First-principles data

We ran DFT (r2SCAN) on a (001) film of Sc3Zr2Co2 (about 15 Å thick (on the ordered crystal's own axes)) and found that its E_vac − EF is 2.69 eV.
We ran DFT (r2SCAN) on a (100) film of TaWMo (about 13 Å thick, with Ti for the outermost Mo) and found that its E_vac − EF is 3.90 eV.
When Y2PdAs2(10-10) surface (space group P6_3mc) (d_slab = 3.7 Å) is calculated with r²SCAN+D3(BJ), the E_vac − EF is 3.85 eV.
When the (110) surface of Mg3La4Ge (space group P4/mmm) (11.1 Å film) is calculated with r²SCAN+SOC, the E_vac − EF is 3.17 eV.